With BEEF-vdW, we obtain for a neutral N interstitial defect (N_i) in Sr3LaFe4O12 (strontium lanthanum iron oxide) (Im-3m, cubic) (40 atoms/cell) (remark: doubtful: a missing or small moment may come from starting with too little spin, or none) an electronic density of states near the Fermi level (within about 0.4 eV) of 0.387 states/eV per atom, a spin polarization ratio near the Fermi energy of -40.68 % and a M_tot per cell of 27.25 μB.